Computed values

a-In–Ga–Zn–O with cation ratio In:Ga:Zn = 2:1:1, In atom (bonded to 6 O at 2.14 to 2.24 Å), sample 2, generated by quenching, no defect introduced; HSE06 on r²SCAN geometries (remark: such values missed their lab check, which had only other elements; a learned potential made the glass); ¹¹⁵In NQCC (C_Q) 122 MHz